Simulation summary

We ran mTASK on TiGeSi2O8 (space group Pm) and found that its average electron effective mass is 1.21 m_e.
When reidite (ZrSiO4) (space group I4_1/a) is calculated with r2SCAN (remark: doubtful), the average electron effective mass is 3.80 m_e.